According to r2SCAN, interstitial Al in Ti3NbC (space group C2/m) (remark: with one Nb atom pushed out of its site) has an insertion voltage for a single Al atom of -0.33 V and an effective volume of one added aluminum atom of 19.3 Å³.
According to r2SCAN, interstitial Al in EuMgPd (space group Pnma) (remark: with one Pd atom pushed out of its site) has an insertion voltage for a single Al atom of -0.43 V and an effective volume of one added aluminum atom of 31.1 Å³.
According to r²SCAN+U, an interstitial Al atom in triclinic HoY3Fe4Ge8O28 (space group P1) (remark: with one Fe atom pushed out of its site) has an insertion voltage for a single Al atom of 0.99 V and an effective volume of one added aluminum atom of 16.6 Å³.
According to r2SCAN, an interstitial Al atom in tetragonal ZnIn2GeN4 (space group I-42m) (remark: with one Ge atom pushed out of its site, may include the filling of a band) has an insertion voltage for a single Al atom of -0.65 V.
At the r2SCAN level, interstitial Al in PbO2 (space group Pnma) shows an insertion voltage for a single Al atom of 2.26 V, an effective volume of one added aluminum atom of 45.1 Å³ and a change in the cell's net magnetic moment due to a single aluminum interstitial of 0.00 μB.
According to r²SCAN+rVV10, an interstitial Al atom in tetragonal AgIn3P2Te2 (space group P-4m2) (remark: with one In atom pushed out of its site, may include the filling of a band) has an insertion voltage for a single Al atom of -0.48 V.
At the r2SCAN level, an interstitial Al atom in triclinic CaGd4O7 (space group P-1) shows an insertion voltage for a single Al atom of -1.22 V, an effective volume of one added aluminum atom of 10.7 Å³ and a change in the cell's net magnetic moment due to a single aluminum interstitial of -1 μB.
According to r2SCAN, an Al interstitial in tetragonal Al4Si (space group I4/m) (remark: with one Si atom pushed out of its site) has an insertion voltage for a single Al atom of -0.52 V and an effective volume of one added aluminum atom of 33.5 Å³.